Calculated properties

ωB97M(2)//PBE0-D3(BJ) run on the gas-phase reaction NiCl2 + NH3 → NiCl(NH2) + HCl (remark: not checked against measurements; the saddle lies below the separated products; the barrier from the reactants' complex may be much higher) finished: apparent enthalpy barrier of the single step at 298 K, relative to infinitely separated reactants = 68.6 kJ/mol
HSE06 hybrid DFT run on near-interface W_Ga plus F in an a-Al₂O₃/a-InGaZnO₄ stack, 0.5 Å into the amorphous InGaZnO4 from interface 1 (remark: one site in one model; includes a wider rearrangement of the stack; not checked against measurements) finished: binding energy (positive if bound) relative to interstitial F 6.3 Å into the amorphous InGaZnO₄, Fermi level at the VBM of amorphous InGaZnO₄ = -2.27 eV, E_bind (> 0 if bound) relative to interstitial F 6.3 Å into amorphous InGaZnO₄, EF at mid-gap (a-InGaZnO₄) = 0.35 eV, binding energy versus interstitial F 6.3 Å into amorphous InGaZnO₄, positive if bound, n-type limit with EF at the a-InGaZnO₄ CBM = 0.49 eV
HSE06-D3(BJ)//r²SCAN+rVV10 run on amorphous Al2O3 with 7.2 OH per nm², H2 adsorbed on a full inhibitor layer of isopropanol (bound by iPrOH + OH* → C3H7O* + H2O; 3.6 per nm²), 1.11 nm² cell (remark: r2SCAN+rVV10 missed its lab check on layers' densities and losses; one patch of a glass that a learned potential made; the slab has a lower form) finished: molecular ΔE_ads (negative for binding) = -0.11 eV
LC-ωPBE-D3(BJ)/SMD//B3LYP-D4 run on aqueous cleavage of the Si-As bond of SiH2(OH)-AsH2 (a cluster model of arsenic-doped silicon) by water, 3 further explicit waters, in pure water, direct path with no adduct (remark: this method missed its lab check; in ωB97M-V/SMD it lies below a neighboring minimum, so is no barrier from that side) finished: relative Gibbs energy of TS2 (hydrogen transfer, 25 °C, separated reactants as zero) = 51.9 kJ/mol
scalar-relativistic MP2 run on yttrium–iodine neutral-atom pair in isolation, lowest electronic state found, relative to the separate atoms (remark: not checked against measurements; less sure, as one determinant describes the pair poorly) finished: energy relative to the separated atoms at R = 1.3 Å = 86.94 eV, energy relative to the separated atoms at R = 1.4 Å = 60.81 eV
B2GP-PLYP-D3(BJ)//ωB97X-D3(BJ) run on loss of Cl⁻ from TaHCl₂ on gas-phase electron attachment to leave neutral TaHCl (remark: not checked against measurements; a ground state's spin is unsure) finished: 0 K thermochemical limit for the reaction = 1.82 eV
r2SCAN meta-GGA run on amorphous indium-zinc oxide (1:3 In:Zn), Zn atom (bonded to 4 O; 3.77 Å from the defect) at an O vacancy (charge +2; the missing O was bonded to 1 In and 3 Zn; nearest metals Zn at 1.7 Å, In at 2.0 Å, Zn at 2.6 Å, Zn at 3.1 Å and Zn at 3.2 Å) (remark: not checked against measurements; a learned potential made the glass; without the cell's charged background, about 0.2 eV higher per unit of positive charge; with the core hole its sign may differ) finished: Zn 1s BE shift (initial state only) vs. mean Zn BE of the defect-free film = 0.25 eV, defect-induced initial-state shift in the Zn 1s binding energy of the same atom = 0.23 eV
DFT (PBEsol) run on ZrO₂ (polar orthorhombic Pca2₁) doped with Sb on 18.8% of the cation sublattice and charge-balanced by vacancies on 4.69% of O sites, stress-free, one quasi-random Zr26Sb6O61 cell (remark: not checked against measurements) finished: theoretical Eg (counting any defect levels) = 2.3 eV
r2SCAN meta-GGA run on amorphous InGaZnO₄ with a low mass density of 5.24 g cm⁻³, O atom (bonded to 1 In, 1 Ga and 1 Zn; 3.56 Å from the defect) at an O vacancy (charge +2; the missing O was bonded to 1 In and 3 Zn; nearest metals In at 2.2 Å, Zn at 2.3 Å, Zn at 2.4 Å, Zn at 2.5 Å and Ga at 3.6 Å) (remark: such values missed their lab check; a learned potential made the glass; includes a lasting rearrangement of the glass) finished: ¹⁷O C_Q = 4.85 MHz, electric field gradient asymmetry parameter = 0.51
r²SCAN+rVV10 run on monoclinic Hf₀.₅Zr₀.₅O₂, space group P21/c, doped with aluminum (6.25% of cation sites) and containing 1.56% compensating oxygen vacancies, clamped to the polar phase's (001) plane at +2% biaxial strain, in its own lowest orientation, one quasi-random Hf15Zr15Al2O63 cell (remark: not checked against measurements) finished: εr^S (static, mean) = 18.1, static permittivity normal to the film at fixed strain, with its long axis in the film's plane and its twofold axis in the film's plane = 20.4, mean optical dielectric constant = 4.60, smallest principal component of the clamped static dielectric tensor = 15.4, intermediate principal clamped static permittivity ε^S = 18.3, largest principal static relative permittivity ε^S = 20.6
r²SCAN+rVV10 run on HfO₂:(Mg,Ta) in the polar Pca2₁ phase, on 6.25% and 12.5% of cation sites respectively, stress-free, one quasi-random Hf26Ta4Mg2O64 cell finished: εr^S (static, mean) = 22.1, clamped static relative permittivity along a (long axis) = 19.6, ε22^S (static) = 24.0, static k value along the polar c axis at fixed strain = 22.7
rev-vdW-DF2 run on the reaction NiCp(NO)* + H* → Ni(NO)* + CpH* on Ni-terminated δ-Ni2Si(100) (axes b < a < c) (remark: the saddle is only one stage's, and another may be higher; DFT didn't follow the whole path) finished: nickel-carbon distance in the activated complex (bond being broken) = 2.02 angstrom, TS C···H distance (bond formation) = 1.46 angstrom, transition-state imaginary-mode wavenumber with immobile slab atoms, sign dropped = 771 cm^-1, net charge on the adsorbate at the saddle point (Bader partitioning) = -0.55 e, ΔZPE‡ (forward) = -0.01 eV